r2SCAN predicts that a (111) film of TiPt3 (about 9 Å thick, with Ir for the outermost Pt) has a work function Φ of 5.3 eV.
PBE gives Li substituting for C in a sheet of C (1.39% Li) (remark: doubtful) a work function Φ of 3.8 eV.
PBEsol gives GeSiW(100) [#107] (film thickness 6.5 Å) a work function Φ of 4.9 eV.
PBEsol predicts that As<sub>2</sub>CdFeNa<sub>2</sub>(001) [#115] (film thickness 7.2 Å) has a work function Φ of 2.3 eV.
PBEsol gives AuPdSn<sub>2</sub>(11-20) [#164] (film thickness 6.2 Å) a work function Φ of 4.3 eV.
PBE predicts that the (001) surface of MnCoSi [Pnma] (13.6 Å film) has a work function Φ of 3.9 eV.
r2SCAN predicts that NiSi<sub>2</sub>Ti(100) [#31] (film thickness 7.6 Å) has a work function Φ of 4.3 eV.
LDA gives the (110) surface of MnNiAl2 [P4/mmm] (5.9 Å film) a work function Φ of 4.9 eV.